1. Ca2LaNi (Amm2): r²SCAN plasma frequency ω_p 3.16 eV, root-mean-square Fermi velocity 4.02 ×10⁵ m/s, product of resistivity and mean free path 20.9 ×10⁻¹⁶ Ω m², lowest free-carrier plasma energy 2.15 eV, max. plasma freq. 3.74 eV, ρ × λ (best axis) 14.4 ×10⁻¹⁶ Ω m²
2. Fe3 Ni1 (I4/mmm, tetragonal): r²SCAN plasma frequency ω_p 6.37 eV, root-mean-square Fermi velocity 5.06 ×10⁵ m/s, product of resistivity and mean free path 9.03 ×10⁻¹⁶ Ω m², lowest free-carrier plasma energy 6.32 eV, max. plasma freq. 6.47 eV, ρ × λ (best axis) 8.86 ×10⁻¹⁶ Ω m²
3. Ca1 K8 Te6 (I-42m, tetragonal): r2SCAN+rVV10 plasma frequency ω_p 2.11 eV, root-mean-square Fermi velocity 3.66 ×10⁵ m/s, product of resistivity and mean free path 119 ×10⁻¹⁶ Ω m², lowest free-carrier plasma energy 0.25 eV, max. plasma freq. 3.65 eV, ρ × λ (best axis) 48.5 ×10⁻¹⁶ Ω m²
4. Ti6 V7 (R-3m, rhombohedral): r²SCAN plasma frequency ω_p 2.32 eV, root-mean-square Fermi velocity 1.38 ×10⁵ m/s, product of resistivity and mean free path 13.6 ×10⁻¹⁶ Ω m², lowest free-carrier plasma energy 1.59 eV, max. plasma freq. 2.61 eV, ρ × λ (best axis) 11.2 ×10⁻¹⁶ Ω m²
5. Cu1 Pt3 Sr4 (Pmm2, orthorhombic): r²SCAN plasma frequency ω_p 3.26 eV, root-mean-square Fermi velocity 6.28 ×10⁵ m/s, product of resistivity and mean free path 30.5 ×10⁻¹⁶ Ω m², lowest free-carrier plasma energy 2.51 eV, max. plasma freq. 3.89 eV, ρ × λ (best axis) 23.3 ×10⁻¹⁶ Ω m²
6. half-doped LSMO (SrLaMn2O6) (I-42m, tetragonal): r2SCAN+U plasma frequency ω_p 3.22 eV, root-mean-square Fermi velocity 6.28 ×10⁵ m/s, product of resistivity and mean free path 31.6 ×10⁻¹⁶ Ω m², lowest free-carrier plasma energy 2.99 eV, max. plasma freq. 3.64 eV, ρ × λ (best axis) 28.8 ×10⁻¹⁶ Ω m²
7. Au8 Ca1 La2 (C2/m, monoclinic): r²SCAN plasma frequency ω_p 3.40 eV, root-mean-square Fermi velocity 6.18 ×10⁵ m/s, product of resistivity and mean free path 28.0 ×10⁻¹⁶ Ω m², lowest free-carrier plasma energy 2.88 eV, max. plasma freq. 4.24 eV, ρ × λ (best axis) 19.1 ×10⁻¹⁶ Ω m²
8. Ba1 I6 K5 (C2/m, monoclinic): r2SCAN+rVV10 plasma frequency ω_p 1.84 eV, root-mean-square Fermi velocity 3.59 ×10⁵ m/s, product of resistivity and mean free path 54.2 ×10⁻¹⁶ Ω m², lowest free-carrier plasma energy 1.75 eV, max. plasma freq. 1.97 eV, ρ × λ (best axis) 47.4 ×10⁻¹⁶ Ω m²
9. Ag2 La3 Zn3 (Cmcm, orthorhombic): r²SCAN plasma frequency ω_p 2.52 eV, root-mean-square Fermi velocity 2.43 ×10⁵ m/s, product of resistivity and mean free path 21.1 ×10⁻¹⁶ Ω m², lowest free-carrier plasma energy 2.35 eV, max. plasma freq. 2.78 eV, ρ × λ (best axis) 18.7 ×10⁻¹⁶ Ω m²
10. Pd12 Y4 Zn1 (Im-3m, cubic): r²SCAN plasma frequency ω_p 3.04 eV, root-mean-square Fermi velocity 6.42 ×10⁵ m/s, product of resistivity and mean free path 36.3 ×10⁻¹⁶ Ω m²
11. Au1 N1 Y3 (Cmcm, orthorhombic): r²SCAN plasma frequency ω_p 2.23 eV, root-mean-square Fermi velocity 2.77 ×10⁵ m/s, product of resistivity and mean free path 30.8 ×10⁻¹⁶ Ω m², lowest free-carrier plasma energy 0.94 eV, max. plasma freq. 2.83 eV, ρ × λ (best axis) 19.9 ×10⁻¹⁶ Ω m²
12. Ba1 O8 Rh4 (R-3m, rhombohedral): r²SCAN plasma frequency ω_p 1.00 eV, root-mean-square Fermi velocity 1.48 ×10⁵ m/s, product of resistivity and mean free path 79.4 ×10⁻¹⁶ Ω m², lowest free-carrier plasma energy 0.10 eV, max. plasma freq. 1.22 eV, ρ × λ (best axis) 53.2 ×10⁻¹⁶ Ω m²
13. Bi1 F8 Sr2 (Immm, orthorhombic): r²SCAN plasma frequency ω_p 1.07 eV, root-mean-square Fermi velocity 1.55 ×10⁵ m/s, product of resistivity and mean free path 68.2 ×10⁻¹⁶ Ω m², lowest free-carrier plasma energy 0.07 eV, max. plasma freq. 1.71 eV, ρ × λ (best axis) 26.7 ×10⁻¹⁶ Ω m²
14. Ba3Zn3In8 (Immm): r²SCAN plasma frequency ω_p 3.18 eV, root-mean-square Fermi velocity 6.17 ×10⁵ m/s, product of resistivity and mean free path 31.8 ×10⁻¹⁶ Ω m², lowest free-carrier plasma energy 3.08 eV, max. plasma freq. 3.35 eV, ρ × λ (best axis) 27.3 ×10⁻¹⁶ Ω m²
15. H7 Hf2 Yb1 (I4mm, tetragonal): r²SCAN plasma frequency ω_p 2.96 eV, root-mean-square Fermi velocity 6.70 ×10⁵ m/s, product of resistivity and mean free path 37.8 ×10⁻¹⁶ Ω m², lowest free-carrier plasma energy 0.39 eV, max. plasma freq. 3.62 eV, ρ × λ (best axis) 25.4 ×10⁻¹⁶ Ω m²
16. Ga6 Hf1 Mo1 (P4/mmm, tetragonal): r²SCAN plasma frequency ω_p 3.09 eV, root-mean-square Fermi velocity 4.19 ×10⁵ m/s, product of resistivity and mean free path 24.6 ×10⁻¹⁶ Ω m², lowest free-carrier plasma energy 2.68 eV, max. plasma freq. 3.27 eV, ρ × λ (best axis) 22.9 ×10⁻¹⁶ Ω m²